First-principles data

formula; space group; case; theory; mean distance to the closest neighbouring atom [angstrom]; film thickness t from the outermost nuclear positions [angstrom]; shortest interatomic distance d_min [angstrom]
Cl₂Ga; Pnna; (0 0 1) facet, thickness t = 9.5 Å; GGA-PBEsol; 2.302; 8.404; 2.181